Computed values

Q: What does G₀W₀@r2SCAN give for BaZnAsF (P4/nmm) (gap: G0W0, wavelength: 808, thickness: 500)?
A: The computed band gap by G0W0 to which the spectrum is moved is 1.32 eV.

Task: estimate the r2SCAN+U result for VCa2O4 (Cmce, no. 64).
Answer: volume 12.1 Å³/atom

Q: What does DFT (PBE) give for GdKTe4 (P4/nbm, no. 125)?
A: The magnetic moment is 0.00 μB/atom.

Task: estimate the DFT (r2SCAN) result for BiBa4AsO (I4mm, no. 107).
Answer: volume 35.8 Å³/atom

Task: estimate the PBEsol+DMFT at 600 K result for CsRuSe2 (C2/c) (double counting: following, kelvin: 600).
Answer: magnetic ions' share of the states at the poorer edge of the gap by DMFT, taken as 0 if there is no gap or a wide band sets it 0.0 %

Task: estimate the r2SCAN+U result for CoCuO3 (R32, no. 155).
Answer: magnetic moment 0.40 μB/atom

Q: What does r2SCAN+U give for Co2Cs3O5 (P2_1/m, no. 11)?
A: The volume is 20.7 Å³/atom.

Task: estimate the DFT (r2SCAN) result for Sn4LiCs3 (Cmcm, no. 63).
Answer: magnetic moment 0.00 μB/atom